Calculated properties

CdSb-type ZnAs, gap: HSE06, wavelength: 589, thickness: 500 / r2SCAN with independent particles and HSE06's gap, at long wavelengths / long-wave refractive index by independent particles: 3.86 / long-wave birefringence by independent particles: 0.324
tetragonal Pd₃Ag (I4/mmm, #139), (116) face / r²SCAN / surface energy: 1.5 J/m2
monoclinic Ba₂Nb₂O₇ (C2/m, #12), (110) face / r²SCAN / ionization energy: 6.3 eV
orthorhombic HfNiAu (Pnma, #62) / r²SCAN / shear modulus: 53 GPa / Young's modulus: 145 GPa